## fluorinated monoclinic HfO2(-111), with 18.3 F per nm², surface F atom (bonded to Hf; 0.5 Å below the adsorbate-free surface's top heavy atom) beside intact adsorbed PH3, coverage 0.76 per nm²
PBEsol ΔSCF on r2SCAN+rVV10 geometries results
remark: its lab check passed, but had no case like this; the surface is metastable, as it has a lower form; a bond of the surface opens
F 1s binding energy (referenced to the vacuum level of the adsorbate-free surface, calibrated to one measured line): 691.09 eV

## HfZrO4 (Pc, #7), Ga_Hf–W_Hf pair, polar orthorhombic phase, Hf and Zr in alternate (001) planes, charge -1, spin 1, about C1 symmetry, nucleus: W with 7 O at 1.99 to 2.30 Å, part of the defect and with the most spin
HSE06 results
remark: transition-metal guests' couplings missed their lab check; much of the isotropic part may be the PAW potential's error; the PAW potential made test molecules' isotropic parts too large; the orbital term is left out, and may be large; the isotropic part lacks core polarization; in a test radical the isotropic part was over 25% off the all-electron value
¹⁸³W isotropic hyperfine coupling constant: -183 MHz